## CClN (Pmmn, orthorhombic)
r2SCAN+D3(BJ) results
lowest zone-center optical phonon frequency (negative if imaginary): 70.41 cm^-1

## Cr₃Ti₂Hf₂N₇ (R3m, rhombohedral)
DFT (PBEsol) results
magnetic moment per atom: 0.4 μ_B/atom

## RhCu5 (P2/m)
optB86b-vdW results
remark: doubtful: it includes the strain energy of another functional's geometry
E_form: 0.0 eV/atom

## HgAu₂GeTe₂S₂ (C2, monoclinic)
DFT (r2SCAN) results
remark: doubtful: this method may have relaxed the cell to another structure than the given one
mean atomic volume: 29 Å3/atom

## MoSrO₄ (I4₁/a, tetragonal), at 16 gigapascals
DFT (LDA) results
remark: doubtful
direction-averaged hole mass mh (harmonic mean): 2.041 m_0

## P₄S₉ (P2₁/c, monoclinic), uniaxially strained by +2% along [100], zero transverse strain
PET-OMAD-S+D3(BJ) (machine-learned potential) results
energy relative to the unstrained structure: 0.770 meV per atom
axial stress under uniaxial loading (tensile positive): 0.529 GPa

## Ir₂HfY (P4/mmm, tetragonal)
MACE-MPA-0 (machine-learned potential) results
elastic stiffness constant C44: 45.42 GPa
polycrystalline Poisson's ratio ν (Hill average): 0.381
speed of sound (longitudinal, polycrystalline): 3.772 km s⁻¹
transverse acoustic velocity vT in polycrystalline form: 1.657 km s⁻¹
elastic-constant Debye temperature TD: 208.6 K

## Pd₈Mo (I4/mmm, tetragonal), -0.75% biaxial strain parallel to (001)
DFT (r2SCAN) results
a: 8.201 Å
unit-cell parameter c: 3.958 Å
ρ_calc: 11.82 g cm⁻³
mean NN distance: 2.679 Å
shortest bond length from Mo to its first coordination sphere: 2.688 Å
maximum first-shell bond length around molybdenum: 2.734 Å